Calculated properties

transition-state theory on optB88-vdW//r2SCAN+rVV10 run on bare Cu(111), reaction MoCp2H2 → MoH(C5H5)2* + H* (MoCp2H2 = bis(cyclopentadienyl)dihydridomolybdenum), 0.88 nm² cell, gas at 10 Pa (remark: r2SCAN+rVV10 missed its lab check on sticking probabilities) finished: Arrhenius Ea of the reaction from the adsorbed state at 250 °C = 0.61 eV, log10(k/s⁻¹) from the adsorbed state at 250 °C = 7.4, log10 of the backward rate constant (s⁻¹) at 250 °C = 11.8, base-10 logarithm of the reactive sticking coefficient, 250 °C = 0.0